Task: estimate the HSE06 hybrid DFT result for SrGeO3 [Pm-3m].
Answer: net magnetization 0.00 Bohr magnetons per atom

Q: What does r2SCAN meta-GGA give for the (11-20) face of rhombohedral Fe$_4$CoAl$_2$ [R-3m, rhombohedral]?
A: The r2SCAN E$_{ads}$(NH$_3$, molecular) is -0.81 eV.

Task: estimate the r2SCAN+U result for CoMn2O4 [I41/amd].
Answer: shear modulus 60 GPa and Young's modulus (Y) 159 GPa

Task: estimate the HSE06 hybrid DFT result for monoclinic In$_2$ZrSe$_3$ [P2$_1$/m, monoclinic].
Answer: calculated energy band gap 0.60 eV